DFT results

[MS-PBEl] W5Mo4Fe (#123): net magnetic moment = 0.2 μB/atom